Calculated properties

triclinic Cr3K4O6Br7 (P-1, No. 2) was studied in DFT (r2SCAN), where its magnetic moment per atom equals 0.15 μ_B/atom.